Simulation summary

We ran HSE06 ΔSCF on r2SCAN+rVV10 geometries on a surface Al atom (bonded to 3 O and H; 0.2 Å above the adsorbate-free surface's top heavy atom) beside reacted SiHMe3 (split into C2H7Si (on Al and O) and CH3 (on Al)) on bare (0001) surface of α-Al₂O₃ (coverage 0.73 per nm²) (remark: its lab check passed, but had no case like this; other products may be lower) and found that its Al 2p3/2 BE shift from the substrate signal is 0.12 eV.